[PBEsol] Co5Cu2 (100) (Immm), d_slab = 3.7 Å: E_vac − EF = 4.45 eV
[PBEsol] iridium(IV) oxide, slab cut parallel to the (100) plane, approximately 9 Å thick, with S on the outermost O sites: E_vac − EF = 5.38 eV